DFT results

Task: estimate the HSE06 hybrid DFT result for Rh substituting for Pd in delafossite PdCoO2 (R-3m) (25% Rh).
Answer: density of states within about 0.4 eV of the Fermi level 0.132 states/eV per atom

Task: estimate the vdW-DF-cx result for neutral V_{Mg} (site 2 of 2) in Mg2IrInO6 (R3, No. 146) (40-atom supercell, referenced to the pure elements) (remark: not the ground state; doubtful: it includes the strain energy of another functional's geometry).
Answer: formation energy 6.41 eV

Task: estimate the r2SCAN meta-GGA result for Ba3NiRu2Ir3Sb5As (P1, No. 1).
Answer: formation energy -0.58 eV per atom

Task: estimate the MACE-MPA-0 (machine-learned potential) result for the (100) surface of Cs3PtO4 (I4/mmm) (16.8 Å film).
Answer: surface energy 0.40 J/m²

Q: What does HSE06 hybrid DFT give for the (100) gadolinium ditelluride surface (P4/nmm, No. 129) (8.8 Å thin film) (remark: doubtful: it includes the strain energy of another functional's geometry)?
A: The surface energy is 0.41 J/m².

Task: estimate the MS1 result for a 2D slab of ordered NiSe0.5S1.5 (P-3m1, No. 164) (1-layer-thick film).
Answer: electron affinity 5.04 eV

Task: estimate the SevenNet-0 (machine-learned potential) result for the (10-10) surface of SrPtIn (P-62m) (19.7 Å film).
Answer: surface energy 0.53 J/m²

Task: estimate the r2SCAN meta-GGA result for W_{V} in D022 VPd3 (1 of 8 replaced).
Answer: lattice constant a 3.852 Å, lattice constant c 7.825 Å, mean distance from the doped site to its 12 nearest neighbours 2.730 Å and change in volume per atom 0.574 %

Q: What does r2SCAN meta-GGA give for neutral V_{Ga} (next to 2 As and 2 P) in InGa2PAs2 (Cm, No. 8) (36-atom supercell, referenced to the pure elements)?
A: The formation energy is 4.13 eV.

Q: What does DFT (PBEsol) give for the (10-10) surface of Zr2NiP2 (P63/mmc) (13.0 Å film)?
A: The surface energy is 2.37 J/m².

Task: estimate the rSCAN result for Li_{Pd} in Sr2PdSn3 (Fmmm, No. 69) (1 of 4 replaced).
Answer: density of states within about 0.4 eV of the Fermi level 0.401 states/eV per atom

Task: estimate the DFT (PBEsol) result for TaV2N3 (R32, No. 155).
Answer: longitudinal speed of sound in a polycrystal 8.419 km/s, transverse speed of sound in a polycrystal 5.095 km/s and elastic Debye temperature 800.5 K

Q: What does WC give for the (100) surface of KRh2P2 (I4/mmm) (7.8 Å film)?
A: The surface energy is 1.24 J/m².

Task: estimate the r2SCAN meta-GGA result for Mn3FeB4 (Pm, No. 6).
Answer: mean distance from B to its 2 nearest neighbours 1.791 Å

Q: What does HISS give for the (010) surface of MgBe2Te3 (Cc) (12.6 Å film) (remark: doubtful: it includes the strain energy of another functional's geometry)?
A: The surface energy is 0.41 J/m².

Task: estimate the PET-OMat-S (machine-learned potential) result for Rh2Co12NiPt (I4/mmm, No. 139).
Answer: shear modulus (Hill average) 88.04 GPa, Young's modulus (Hill average) 221.3 GPa, highest zone-centre vibration of the computed cell 255.1 cm⁻¹, energy of mixing from RhCo6Pt and RhCo6Ni in the P4/mmm structure 2.145 meV/atom, Poisson's ratio (Hill average) 0.257 and longitudinal speed of sound in a polycrystal 5.101 km/s

Task: estimate the TASK result for a 2D slab of bismuth sulfobromide (P21/m, No. 11) (3-layer stack).
Answer: hole mass (harmonic mean over directions) 1.503 m_e

Task: estimate the HSE06+D3 result for AuAsTe (Pca21, No. 29).
Answer: calculated smallest direct gap 0.766 eV

Task: estimate the vdW-DF-cx result for the (110) Ti3Ru2 surface (P4/mmm, No. 123) (4.3 Å thin film).
Answer: calculated band gap 0.00 eV

Q: What does HISS give for the (100) surface of CrRu3 (Imm2) (8.0 Å film)?
A: The density of states within about 0.2 eV of the Fermi level is 0.654 states/eV per atom.

Q: What does DFT (PBEsol) give for Sc4Te4Se (C2/m, No. 12)?
A: The lowest optical phonon at the zone centre (negative if imaginary) is 61.54 cm⁻¹.

Task: estimate the PET-OMat-S (machine-learned potential) result for a neutral Co-on-Mn antisite in MoMn2Co (Fm-3m) (32-atom cell, from the pure elements).
Answer: formation energy 0.50 eV

Task: estimate the DFT (PBEsol) result for the (111) L12 Fe3Ni surface (Pm-3m, No. 221) (4.0 Å thin film).
Answer: work function 4.96 eV

Task: estimate the SevenNet-0 (machine-learned potential) result for Li_{Pd} (site 6 of 7) in Pd13B2 (P-1, No. 2) (1 of 26 replaced).
Answer: substitution energy -0.72 eV

Q: What does DFT (PBEsol) give for neutral V_{N} (site 3 of 4) in Ga3N2As (P3m1, No. 156) (36-atom supercell, referenced to the pure elements)?
A: The formation energy is 2.65 eV.

Task: estimate the r²SCAN+D3(BJ)-ATM result for As_{Se} in a sheet of HgTeSe2 (1 of 24 replaced).
Answer: substitution energy 0.99 eV

Task: estimate the MVS result for Bi_{Te} (next to 1 Ag and 2 In) in AgIn4AlTe8 (P-42m, No. 111) (1 of 16 replaced).
Answer: largest spin moment on one atom 0.396 μB

Task: estimate the HSE06 hybrid DFT result for the (11-20) LiBa2CuP2 surface (P-6m2, No. 187) (4.3 Å thin film).
Answer: mean distance to the nearest neighbour 2.538 Å, distance between the film's outermost nuclei 2.632 Å and shortest distance between two atoms 2.221 Å

Task: estimate the DFT-LDA result for neutral Ca_{Lu} in CaLu2O4 (Fd-3m, No. 227) (28-atom simulation cell).
Answer: net spin moment of the cell 0.946 μB and largest spin moment on one atom 0.067 μB

Q: What does rMS-RPBEl give for NbPdZn2 (P4/mmm, No. 123)?
A: The density of states within about 0.2 eV of the Fermi level is 0.432 states/eV per atom and the mean Fermi velocity is 5.477 10⁵ m/s.

Q: What does DFT (PBEsol) give for Al_{As} in BaSbAs (P3m1, No. 156) (1 of 9 replaced) (remark: doubtful: the cells may differ in a second way, such as a distortion that only some of them made, so their differences needn't come from the stated change)?
A: The substitution energy is 0.82 eV.

Q: What does r²SCAN+rVV10 give for the (010) Rh4NiZn surface (C2/m, No. 12) (11.8 Å thin film)?
A: The surface energy is 2.98 J/m².